{"compound": "monoclinic CaPbGeO5", "space_group": "C2/c", "method": "r2SCAN meta-GGA", "average Bader volume of Ca [Å^3]": 12.6, "average Bader volume of Pb [Å^3]": 13.5, "average Bader volume of Ge [Å^3]": 8.1, "average Bader volume of O [Å^3]": 15.0}
{"compound": "Na3AgHf2Se6", "space_group": "C2/m", "method": "r2SCAN meta-GGA", "average Bader volume of Na [Å^3]": 9.5, "average Bader volume of Ag [Å^3]": 20.0, "average Bader volume of Hf [Å^3]": 13.4, "average Bader volume of Se [Å^3]": 34.2}
{"compound": "cubic MgCu3 intermetallic", "space_group": "Pm-3m", "method": "r2SCAN meta-GGA", "average Bader volume of Mg [Å^3]": 5.2, "average Bader volume of Cu [Å^3]": 15.5}
{"compound": "monoclinic Rb2AlPu3O12 (rubidium aluminum plutonium oxide)", "space_group": "C2/m", "method": "r2SCAN+U", "average Bader volume of Rb [Å^3]": 30.2, "average Bader volume of Al [Å^3]": 3.2, "average Bader volume of Pu [Å^3]": 13.6, "average Bader volume of O [Å^3]": 15.8}
{"compound": "orthorhombic LaSc2NiIr2Sn3", "space_group": "Amm2", "method": "r2SCAN meta-GGA", "average Bader volume of La [Å^3]": 19.5, "average Bader volume of Sc [Å^3]": 11.3, "average Bader volume of Ni [Å^3]": 16.3, "average Bader volume of Ir [Å^3]": 26.8, "average Bader volume of Sn [Å^3]": 22.5}
{"compound": "tetragonal NdTeO3Br", "space_group": "P4/nmm", "method": "r2SCAN+rVV10", "average Bader volume of Nd [Å^3]": 16.2, "average Bader volume of Te [Å^3]": 16.7, "average Bader volume of Br [Å^3]": 31.6, "average Bader volume of O [Å^3]": 11.7}
{"compound": "monoclinic Ba3SrYb2Re2O12", "space_group": "Cm", "method": "r2SCAN meta-GGA", "average Bader volume of Ba [Å^3]": 22.3, "average Bader volume of Sr [Å^3]": 17.5, "average Bader volume of Yb [Å^3]": 12.0, "average Bader volume of Re [Å^3]": 9.8, "average Bader volume of O [Å^3]": 13.3}
{"compound": "orthorhombic K3PtO2 (potassium platinum oxide)", "space_group": "Pnnm", "method": "r2SCAN meta-GGA", "average Bader volume of K [Å^3]": 21.2, "average Bader volume of Pt [Å^3]": 34.6, "average Bader volume of O [Å^3]": 17.3}
{"compound": "CmH2I", "space_group": "R-3m", "method": "r2SCAN+rVV10", "average QTAIM atomic volume of Cm [Å^3]": 18.8, "average Bader volume of H [Å^3]": 7.9, "average Bader volume of I [Å^3]": 39.7}
{"compound": "orthorhombic SrAl intermetallic", "space_group": "Cmcm", "method": "r2SCAN meta-GGA", "average Bader volume of Sr [Å^3]": 24.4, "average Bader volume of Al [Å^3]": 43.4}
{"compound": "orthorhombic VMoRuPt intermetallic", "space_group": "Pmmm", "method": "r2SCAN meta-GGA", "average Bader volume of V [Å^3]": 9.5, "average Bader volume of Mo [Å^3]": 13.7, "average Bader volume of Ru [Å^3]": 15.6, "average Bader volume of Pt [Å^3]": 18.4}
{"compound": "monoclinic W3Al4Ge2 (tungsten aluminum germanide)", "space_group": "C2", "method": "r2SCAN meta-GGA", "average Bader volume of W [Å^3]": 23.7, "average Bader volume of Al [Å^3]": 7.2, "average Bader volume of Ge [Å^3]": 17.4}
{"compound": "Ti2CrPtN", "space_group": "P4/mmm", "method": "r2SCAN meta-GGA", "average Bader volume of Ti [Å^3]": 9.2, "average Bader volume of Cr [Å^3]": 10.7, "average Bader volume of Pt [Å^3]": 26.2, "average Bader volume of N [Å^3]": 10.2}
{"compound": "orthorhombic La2AgAl intermetallic", "space_group": "Pmm2", "method": "r2SCAN meta-GGA", "average Bader volume of La [Å^3]": 25.0, "average Bader volume of Ag [Å^3]": 28.7, "average Bader volume of Al [Å^3]": 27.9}
{"compound": "rhombohedral TlMg4Mn6O15 (thallium magnesium manganese oxide)", "space_group": "R32", "method": "r2SCAN+U", "average Bader volume of Tl [Å^3]": 28.3, "average Bader volume of Mg [Å^3]": 4.6, "average Bader volume of Mn [Å^3]": 7.2, "average Bader volume of O [Å^3]": 13.1}
{"compound": "tetragonal LaAg4Ga8 intermetallic", "space_group": "I4/mmm", "method": "r2SCAN meta-GGA", "average Bader volume of La [Å^3]": 22.9, "average Bader volume of Ag [Å^3]": 18.7, "average Bader volume of Ga [Å^3]": 17.8}